First-principles data

Compound	Symmetry	Theory	Result
SiTe3	P2_1/c	r2SCAN+rVV10	crystal density 5.14 g/cm^3; signed distance to the hull of all other phases (positive above) 62 meV per atom; E_coh per atom 3.08 eV/atom
YPt4In	F-43m	DFT (r2SCAN)	crystal density 14.96 g/cm^3; signed distance to the hull of all other phases (positive above) 42 meV per atom; E_coh per atom 5.74 eV/atom; DOS at EF 0.59 per eV per atom
AgBi2SbO6	R-3m	r2SCAN+rVV10	crystal density 7.48 g/cm^3; signed distance to the hull of all other phases (positive above) 190 meV per atom; E_coh per atom 3.95 eV/atom
Ti5V14O24	P-3m1	r2SCAN+U	crystal density 4.75 g/cm^3; signed distance to the hull of all other phases (positive above) 5 meV per atom
LaGeP2	P2_1/m	r2SCAN+rVV10	crystal density 5.06 g/cm^3; signed distance to the hull of all other phases (positive above) 142 meV per atom; E_coh per atom 4.67 eV/atom; DOS at EF 0.35 per eV per atom
SrFeVO5	C2/c	r2SCAN+U	crystal density 4.36 g/cm^3; signed distance to the hull of all other phases (positive above) 31 meV per atom
Mg3Rh2Sb4	R3	r2SCAN+rVV10	crystal density 6.31 g/cm^3; signed distance to the hull of all other phases (positive above) 89 meV per atom; E_coh per atom 3.59 eV/atom; DOS at EF 0.43 per eV per atom
Mn3FeV2F12	Cmm2	r2SCAN+U	crystal density 3.96 g/cm^3; signed distance to the hull of all other phases (positive above) 3 meV per atom
NaScTe2	R-3m	r2SCAN+rVV10	crystal density 4.71 g/cm^3; E_coh per atom 4.00 eV/atom
ZrWO4	C2/m	DFT (r2SCAN)	crystal density 8.08 g/cm^3; signed distance to the hull of all other phases (positive above) 139 meV per atom; E_coh per atom 6.95 eV/atom
ZnNbN	Pm	DFT (r2SCAN)	crystal density 7.80 g/cm^3; signed distance to the hull of all other phases (positive above) 36 meV per atom; E_coh per atom 5.09 eV/atom; DOS at EF 0.15 per eV per atom
WGaSi	P4/nmm	DFT (r2SCAN)	crystal density 10.20 g/cm^3; signed distance to the hull of all other phases (positive above) 230 meV per atom; E_coh per atom 5.12 eV/atom; DOS at EF 0.21 per eV per atom